Calculated properties

When an O atom (neighbours Ga at 1.94 Å (which has 5 O), In at 2.08 Å (4 O), In at 2.19 Å (6 O); 3.5 Å from the defect) at an O vacancy (charge 0; the missing O was bonded to 2 In and 2 Ga; nearest metals Ga at 1.7 Å, In at 1.8 Å, In at 2.4 Å, Ga at 2.5 Å and In at 3.3 Å) in reduced-density amorphous InGaZnO4 (ρ = 5.53 g cm⁻³) (1 eV line broadening, absolute energy scale set by the measured peak of ZnO) is calculated with LAK with a full core hole on r2SCAN geometries (remark: not checked against measurements; a learned potential made the glass), the O K-edge XAS peak cross-section (1st of 3 peaks) is 1.05 Mb, the O K-edge XAS peak cross-section (peak 2 of 3) is 0.61 Mb and the σ_abs at the 3rd of 3 O K-edge peaks is 0.49 Mb.